reduced-density amorphous InGaZnO<sub>4</sub> (ρ = 5.53 g cm⁻³), In atom (bonded to 5 O; 3.93 Å from the defect) at an O vacancy holding one H (charge -1; as H on metal; the missing O was bonded to 3 In and 1 Ga; nearest metals Zn at 1.4 Å, In at 1.8 Å, In at 2.3 Å, Ga at 3.0 Å and Ga at 3.5 Å)
functional: DFT-r2SCAN
remark: not checked against measurements; a learned potential made the glass; metals trap two of the electrons, and in HSE06 such forms are almost never as stable as charge +1; includes a lasting rearrangement of the glass; without the cell's charged background, about 0.2 eV higher per unit of positive charge; with the core hole its sign may differ
initial-state In 1s binding-energy shift (relative to its element's mean in the defect-free film): 0.30 eV
initial-state In 1s binding-energy shift (relative to the same atom without the defect): 0.03 eV